DFT results

SrPt2Al2 [P4/nmm] / r2SCAN / strontium 4d density of states at the Fermi energy per eV per strontium atom 0.42 / platinum 5d density of states at the Fermi energy per eV per platinum atom 0.28 / aluminum 3p density of states at the Fermi energy per eV per aluminum atom 0.48
orthorhombic SnZn5La2 [Cmcm, No. 63] / r2SCAN / lanthanum 5d density of states at the Fermi energy per eV per lanthanum atom 0.91 / lanthanum 4f density of states at the Fermi energy per eV per lanthanum atom 0.094 / zinc 3d density of states at the Fermi energy per eV per zinc atom 0.008 / tin 5s density of states at the Fermi energy per eV per tin atom 0.009 / tin 5p density of states at the Fermi energy per eV per tin atom 0.24
tetragonal Cu8Ni4Ca [I4/mmm, No. 139] / r2SCAN / calcium 3d density of states at the Fermi energy per eV per calcium atom 0.14 / nickel 3d density of states at the Fermi energy per eV per nickel atom 0.93 / copper 3d density of states at the Fermi energy per eV per copper atom 0.13
hexagonal Zn3Sr2Ba2Si5 [P-6m2, No. 187] / r2SCAN / barium 5d density of states at the Fermi energy per eV per barium atom 0.51 / strontium 4d density of states at the Fermi energy per eV per strontium atom 0.11 / zinc 3d density of states at the Fermi energy per eV per zinc atom 0.009 / silicon 3p density of states at the Fermi energy per eV per silicon atom 0.30
rhombohedral IrSi64 [R-3m, No. 166] / r2SCAN / iridium 5d density of states at the Fermi energy per eV per iridium atom 1.24 / silicon 3p density of states at the Fermi energy per eV per silicon atom 0.11
rhombohedral GaPt3Ca2 [R-3m, No. 166] / r2SCAN / calcium 3d density of states at the Fermi energy per eV per calcium atom 0.23 / platinum 5d density of states at the Fermi energy per eV per platinum atom 0.23 / gallium 4s density of states at the Fermi energy per eV per gallium atom 0.054 / gallium 4p density of states at the Fermi energy per eV per gallium atom 0.44
hexagonal InVTiC [P-6m2, No. 187] / r2SCAN / titanium 3d density of states at the Fermi energy per eV per titanium atom 0.55 / vanadium 3d density of states at the Fermi energy per eV per vanadium atom 0.89 / indium 5s density of states at the Fermi energy per eV per indium atom 0.014 / indium 5p density of states at the Fermi energy per eV per indium atom 0.11 / carbon 2p density of states at the Fermi energy per eV per carbon atom 0.032
rhombohedral AuPd3P8 [R-3, No. 148] / r2SCAN / palladium 4d density of states at the Fermi energy per eV per palladium atom 0.36 / gold 5d density of states at the Fermi energy per eV per gold atom 0.35 / phosphorus 3p density of states at the Fermi energy per eV per phosphorus atom 0.33
tetragonal Ir12CrTi3 [P4/mmm, No. 123] / r2SCAN / titanium 3d density of states at the Fermi energy per eV per titanium atom 0.29 / chromium 3d density of states at the Fermi energy per eV per chromium atom 0.72 / iridium 5d density of states at the Fermi energy per eV per iridium atom 0.59
trigonal AgPt2Sr6 [P-31m, No. 162] / r2SCAN / strontium 4d density of states at the Fermi energy per eV per strontium atom 0.48 / platinum 5d density of states at the Fermi energy per eV per platinum atom 0.048 / silver 4d density of states at the Fermi energy per eV per silver atom 0.013
HoAuIn [P-62m] / r2SCAN / holmium 5d density of states at the Fermi energy per eV per holmium atom 0.49 / gold 5d density of states at the Fermi energy per eV per gold atom 0.054 / indium 5s density of states at the Fermi energy per eV per indium atom 0.023 / indium 5p density of states at the Fermi energy per eV per indium atom 0.26
Tl8Bi [I4/mmm] / r2SCAN / thallium 6s density of states at the Fermi energy per eV per thallium atom 0.095 / thallium 6p density of states at the Fermi energy per eV per thallium atom 0.33 / bismuth 6s density of states at the Fermi energy per eV per bismuth atom 0.051 / bismuth 6p density of states at the Fermi energy per eV per bismuth atom 0.42
hexagonal CuPtBa [P-6m2, No. 187] / r2SCAN / barium 5d density of states at the Fermi energy per eV per barium atom 0.28 / platinum 5d density of states at the Fermi energy per eV per platinum atom 0.25 / copper 3d density of states at the Fermi energy per eV per copper atom 0.17
full-Heusler SnHfCo2 / r2SCAN / cobalt 3d density of states at the Fermi energy per eV per cobalt atom 0.13 / hafnium 5d density of states at the Fermi energy per eV per hafnium atom 0.29 / tin 5s density of states at the Fermi energy per eV per tin atom 0.006 / tin 5p density of states at the Fermi energy per eV per tin atom 0.096
tetragonal Sn2Ni9Ti [P4/mmm, No. 123] / r2SCAN / titanium 3d density of states at the Fermi energy per eV per titanium atom 0.10 / nickel 3d density of states at the Fermi energy per eV per nickel atom 0.45 / tin 5s density of states at the Fermi energy per eV per tin atom 0.022 / tin 5p density of states at the Fermi energy per eV per tin atom 0.14
orthorhombic Ni5Fe [Cmmm, No. 65] / r2SCAN / iron 3d density of states at the Fermi energy per eV per iron atom 0.30 / nickel 3d density of states at the Fermi energy per eV per nickel atom 0.56
hexagonal SnScH [P-6m2, No. 187] / r2SCAN / scandium 3d density of states at the Fermi energy per eV per scandium atom 0.33 / tin 5s density of states at the Fermi energy per eV per tin atom 0.019 / tin 5p density of states at the Fermi energy per eV per tin atom 0.27 / hydrogen 1s density of states at the Fermi energy per eV per hydrogen atom 0.006
cubic Mg2AcCa [Fm-3m, No. 225] / r2SCAN / calcium 3d density of states at the Fermi energy per eV per calcium atom 0.55 / actinium 6d density of states at the Fermi energy per eV per actinium atom 1.69 / actinium 5f density of states at the Fermi energy per eV per actinium atom 0.34
orthorhombic NiIr2Ge [Fmmm, No. 69] / r2SCAN / iridium 5d density of states at the Fermi energy per eV per iridium atom 0.83 / nickel 3d density of states at the Fermi energy per eV per nickel atom 0.77 / germanium 4s density of states at the Fermi energy per eV per germanium atom 0.054 / germanium 4p density of states at the Fermi energy per eV per germanium atom 0.047
NbFeGe [P-62m] / r2SCAN / niobium 4d density of states at the Fermi energy per eV per niobium atom 0.70 / iron 3d density of states at the Fermi energy per eV per iron atom 0.65 / germanium 4s density of states at the Fermi energy per eV per germanium atom 0.011 / germanium 4p density of states at the Fermi energy per eV per germanium atom 0.11
orthorhombic Ga3In2Mg8 [Cmmm, No. 65] / r2SCAN / indium 5s density of states at the Fermi energy per eV per indium atom 0.043 / indium 5p density of states at the Fermi energy per eV per indium atom 0.99 / gallium 4s density of states at the Fermi energy per eV per gallium atom 0.11 / gallium 4p density of states at the Fermi energy per eV per gallium atom 0.61
tetragonal ZnPd9Zr2 [P4/mmm, No. 123] / r2SCAN / zirconium 4d density of states at the Fermi energy per eV per zirconium atom 0.37 / palladium 4d density of states at the Fermi energy per eV per palladium atom 0.35 / zinc 3d density of states at the Fermi energy per eV per zinc atom 0.013
monoclinic BiLa6Sb2Se3 [C2/m, No. 12] / r2SCAN+rVV10 / lanthanum 5d density of states at the Fermi energy per eV per lanthanum atom 0.64 / lanthanum 4f density of states at the Fermi energy per eV per lanthanum atom 0.13 / bismuth 6s density of states at the Fermi energy per eV per bismuth atom 0.002 / bismuth 6p density of states at the Fermi energy per eV per bismuth atom 0.12 / antimony 5s density of states at the Fermi energy per eV per antimony atom 0.002 / antimony 5p density of states at the Fermi energy per eV per antimony atom 0.096
monoclinic In2PdLa2 [C2/m, No. 12] / r2SCAN / lanthanum 5d density of states at the Fermi energy per eV per lanthanum atom 0.80 / lanthanum 4f density of states at the Fermi energy per eV per lanthanum atom 0.088 / palladium 4d density of states at the Fermi energy per eV per palladium atom 0.16 / indium 5s density of states at the Fermi energy per eV per indium atom 0.042 / indium 5p density of states at the Fermi energy per eV per indium atom 0.54
monoclinic Bi2Au2PdSb2 [C2/m, No. 12] / r2SCAN+rVV10 / palladium 4d density of states at the Fermi energy per eV per palladium atom 0.21 / gold 5d density of states at the Fermi energy per eV per gold atom 0.092 / bismuth 6s density of states at the Fermi energy per eV per bismuth atom 0.030 / bismuth 6p density of states at the Fermi energy per eV per bismuth atom 0.46 / antimony 5s density of states at the Fermi energy per eV per antimony atom 0.046 / antimony 5p density of states at the Fermi energy per eV per antimony atom 0.48
Ti9NbAl2 [P4/mmm] / r2SCAN / titanium 3d density of states at the Fermi energy per eV per titanium atom 1.20 / niobium 4d density of states at the Fermi energy per eV per niobium atom 0.96 / aluminum 3p density of states at the Fermi energy per eV per aluminum atom 0.28
Ba2CuSb2 [C2/m] / r2SCAN+rVV10 / barium 5d density of states at the Fermi energy per eV per barium atom 0.074 / copper 3d density of states at the Fermi energy per eV per copper atom 0.009 / antimony 5s density of states at the Fermi energy per eV per antimony atom 0.002 / antimony 5p density of states at the Fermi energy per eV per antimony atom 0.042
monoclinic FeCrB [C2/m, No. 12] / r2SCAN / chromium 3d density of states at the Fermi energy per eV per chromium atom 0.86 / iron 3d density of states at the Fermi energy per eV per iron atom 0.53 / boron 2p density of states at the Fermi energy per eV per boron atom 0.067
SrCaRh2In4 [Amm2] / r2SCAN / strontium 4d density of states at the Fermi energy per eV per strontium atom 0.31 / calcium 3d density of states at the Fermi energy per eV per calcium atom 0.26 / rhodium 4d density of states at the Fermi energy per eV per rhodium atom 0.48 / indium 5s density of states at the Fermi energy per eV per indium atom 0.049 / indium 5p density of states at the Fermi energy per eV per indium atom 0.43
SrCuAgSi2 [I-4m2] / r2SCAN / strontium 4d density of states at the Fermi energy per eV per strontium atom 0.28 / copper 3d density of states at the Fermi energy per eV per copper atom 0.12 / silver 4d density of states at the Fermi energy per eV per silver atom 0.079 / silicon 3p density of states at the Fermi energy per eV per silicon atom 0.40
tetragonal Rh4CaAs2 [P42/mnm, No. 136] / r2SCAN / calcium 3d density of states at the Fermi energy per eV per calcium atom 0.17 / rhodium 4d density of states at the Fermi energy per eV per rhodium atom 0.67 / arsenic 4s density of states at the Fermi energy per eV per arsenic atom 0.048 / arsenic 4p density of states at the Fermi energy per eV per arsenic atom 0.21
tetragonal Sn2ZnNiLa [P4/nmm, No. 129] / r2SCAN / lanthanum 5d density of states at the Fermi energy per eV per lanthanum atom 0.47 / lanthanum 4f density of states at the Fermi energy per eV per lanthanum atom 0.10 / nickel 3d density of states at the Fermi energy per eV per nickel atom 0.44 / zinc 3d density of states at the Fermi energy per eV per zinc atom 0.009 / tin 5s density of states at the Fermi energy per eV per tin atom 0.032 / tin 5p density of states at the Fermi energy per eV per tin atom 0.28